Formula & Space group & Method & Colour parameter L* & a* (CIELAB colour) & Yellowness (b*) & C* value in CIELAB color space \\
\hline
Sr2BiSnO6 & P21/c & r2SCAN & 48 & -2 & 0.00 & 2 \\
hexagonal La3Mg3Pt2Au & P-62m, #189 & r2SCAN & 82 & -3 & 13 & 14 \\